Calculated properties

[HSE] amorphous HfO2 film on amorphous InGaZn4O7, In atom (bonded to 6 O at 2.11 to 2.32 Å; 7.1 Å into the amorphous InGaZn4O7 from the interface) in a stack (remark: one small model of the interface): IAO atomic charge of indium in the electronic ground state = 1.16 e
[HSE] amorphous Al2O3 on amorphous In3GaZn2O8, In atom (bonded to 5 O at 2.05 to 2.17 Å; 2.2 Å from the defect's centre; 1.1 Å into the amorphous In3GaZn2O8 from the interface) at an O vacancy (charge +2; 0.1 Å into the amorphous In3GaZn2O8 from the interface) in a stack (remark: one small model of the interface; includes a wider rearrangement of the stack; atoms move off their sites): IAO atomic charge of indium in the electronic ground state = 1.25 e